DFT results

r²SCAN with spin–orbit coupling gives holes in Cd5Te4S (R3m) (remark: The undoped crystal's own electrons and holes change the coefficient by 10 μV/K or more up to 10¹⁸ per cm³ at 600 K and up to 10¹⁹ at 900 K, and the second set's often at heavier doping and lower temperature too. Those values hang on the gap, and on giving electrons and holes the same relaxation time. r2SCAN usually makes a gap too narrow. HSE06 gives these bands a gap of 0.84 eV) a Seebeck coefficient at 900 K and a carrier concentration of 1e+18 cm⁻³ of 9 μV/K, a Seebeck coefficient at 900 K and a carrier concentration of 1e+19 cm⁻³ of 326 μV/K, a Seebeck coefficient at 900 K and a carrier concentration of 1e+20 cm⁻³ of 185 μV/K and a Seebeck coefficient at 900 K and a carrier concentration of 1e+21 cm⁻³ of 89 μV/K.